First-principles data

[r2SCAN] hexagonal NbCr₆Ge₆ (space group P6/mmm, No. 191): density of states within about 0.4 eV of the Fermi level = 0.838 states/eV per atom
[r2SCAN] rhombohedral Ta₂CoAl₃ (space group R3̄m, No. 166): density of states within about 0.4 eV of the Fermi level = 0.708 states/eV per atom
[HSE06] A15 V3Pd (space group Pm-3n), Ga substituting for Pd, 12.5% Ga: density of states within about 0.4 eV of the Fermi level = 0.670 states/eV per atom
[r2SCAN+rVV10] monoclinic Sc₂CoSi₂ (space group C2/m, No. 12), neutral Sc-site vacancy (6-fold site), 30 atoms/cell: density of states within about 0.4 eV of the Fermi level = 0.572 states/eV per atom
[PBEsol] MnFeGe (space group Pmmn): density of states within about 0.4 eV of the Fermi level = 0.619 states/eV per atom, spin polarisation near the Fermi level = -34.75 %, largest spin moment on one atom = 2.707 μB
[rev-vdW-DF2] CaBSi (space group P-6m2), C substituting for B, 25% C: density of states within about 0.4 eV of the Fermi level = 0.332 states/eV per atom
[r2SCAN] orthorhombic TaNbMoAl₉ (space group Fmm2, No. 42), Ge dopant on an Al site (next to 8 Al, 2 Nb and 2 Ta), 1 out of 27: density of states within about 0.4 eV of the Fermi level = 0.350 states/eV per atom
[HISS] Hf3AlN (space group Cmcm), B substituting for N, 1 in 6: density of states within about 0.4 eV of the Fermi level = 0.371 states/eV per atom
[BEEF-vdW] MnIr2Co (space group P4/mmm), Fe substituting for Mn, 1 in 8 (remark: doubtful): density of states within about 0.4 eV of the Fermi level = 1.209 states/eV per atom, spin polarisation near the Fermi level = 37.82 %, net spin moment of the cell = 17.66 μB, largest spin moment on one atom = 2.943 μB
[r2SCAN+SOC] trigonal HfTiGe (space group P31m, No. 157), neutral Ge-site vacancy (next to 6 Hf and 3 Ti), 27 atoms/cell: density of states within about 0.4 eV of the Fermi level = 0.657 states/eV per atom
[HSE06] tetragonal ZrNi₅Si (space group P4/mmm, No. 123): density of states within about 0.4 eV of the Fermi level = 0.237 states/eV per atom
[r2SCAN] orthorhombic La₂PdCu₃ (space group Fmmm, No. 69), neutral Pd-on-La antisite (next to 8 Cu and 4 Pd), 36 atoms/cell: density of states within about 0.4 eV of the Fermi level = 0.557 states/eV per atom
[PBEsol] tetragonal V₅Al₄ (space group I4/mmm, No. 139): density of states within about 0.4 eV of the Fermi level = 0.682 states/eV per atom
[r2SCAN+rVV10] Cr3Ni5 (space group Cmmm), neutral Ni vacancy (site 1 of 3), 32-atom cell (remark: doubtful): density of states within about 0.4 eV of the Fermi level = 0.990 states/eV per atom, spin polarisation near the Fermi level = 36.91 %, net spin moment of the cell = 26.4 μB, largest spin moment on one atom = 2.855 μB
[PBEsol] rhombohedral In₄Al₂P₃Sb₃ (space group R3, No. 146): density of states within about 0.4 eV of the Fermi level = 0.119 states/eV per atom
[TM] NbW2MoS8 (space group Imm2): density of states within about 0.4 eV of the Fermi level = 0.286 states/eV per atom